{"compound": "Sb2Te3", "system": "recoiling Sb atom, tetradymite structure, bonded to 6 Te, 140-atom cell at 0 K, at r2SCAN+rVV10's lattice", "method": "r²SCAN molecular dynamics", "remark": "not checked against measurements; an atom ends near the limit at which its site counts as vacant", "lowest threshold displacement energy for a Frenkel pair, not necessarily of the struck atom, of 12 directions tried [eV]": 4.19}